* clean RuAl(110) surface, surface Ru atom (bonded to H, 6 Al and 4 Ru; level with the adsorbate-free surface's top heavy atom) beside intact adsorbed dicobalt hexacarbonyl tert-butylacetylene, coverage 1.00 per nm²: r2SCAN ΔSCF on r2SCAN+rVV10 geometries (remark: its lab check passed, but had no case like this; partly dissociated, with a bond stretched by over 18%; at best metastable, as a reacted form is lower) binding energy offset of the ruthenium 3d5/2 photoemission peak from the substrate's own peak -0.08 eV, Ru 3d5/2 XPS shift due to initial-state effects, measured from the substrate's own peak -0.06 eV, Ru 3d5/2 core-level shift from the substrate line (final-state part only) -0.02 eV
* hydroxylated α-Al2O3(0001), with 15.3 bridging OH per nm², Ru atom (in a molecule with no bond to the surface; bonded to 7 C) of intact adsorbed tricarbonyl(2,3-dimethylbutadiene)ruthenium, coverage 0.73 per nm²: PBEsol ΔSCF on r2SCAN+rVV10 geometries (remark: not checked against measurements; less sure for a transition metal in a compound) core-level Ru 3d5/2 binding-energy shift (relative to Ru bonded to 7 C in gaseous Ru(dmbd)(CO)3) -1.30 eV
* Co(0001) (clean surface), Ru atom (bonded to 8 C, and to 3 Co of the surface) of intact adsorbed (benzene)(1,3-cyclohexadiene)ruthenium, coverage 1.19 per nm²: RPBE ΔSCF on r2SCAN+rVV10 geometries (remark: not checked against measurements; partly dissociated, with a bond stretched by over 18%; less sure for a transition metal in a compound) core-level Ru 3d5/2 binding-energy shift (relative to Ru bonded to 10 C in gaseous Ru(C6H6)(chd), after adding the adsorbate-free surface's work function) -0.60 eV